Computed values

| Formula | Case | Functional | Remark | NQCC C_Q for Ga-71 [MHz] | Quadrupolar asymmetry |
|---|---|---|---|---|---|
| amorphous oxide with a metal composition of In:Ga:Zn = 3:1:2 | Ga atom (bonded to 4 O; 3.36 Å from the defect) at an O vacancy holding two H (charge +2; as one H on metal and a hydroxyl; the missing O was bonded to 4 In; nearest metals In at 2.1 Å, In at 2.3 Å, In at 2.3 Å, In at 2.6 Å and Ga at 3.5 Å) | r2SCAN meta-GGA | such values missed their lab check; a learned potential made the glass; the sign means little, as η is near 1 | 18.2 | 0.90 |